DFT results

## α-cristobalite SiO2(101) with 4.9 Q³ silanols/nm², surface O atom (bonded to Si, and to Si of the adsorbate; 0.3 Å below the adsorbate-free surface's top heavy atom) beside the adsorbed product of the step O-H* + Si(nPr)Cl3 → O-Si(nPr)Cl2* + HCl, adsorbed at a surface density of 0.61 × 10¹⁴ per cm²
r2SCAN+rVV10 results
remark: the product may have lower forms
bonded O–Si distance: 1.62 Å
substrate–adsorbate bond distance d(O–Si): 1.62 Å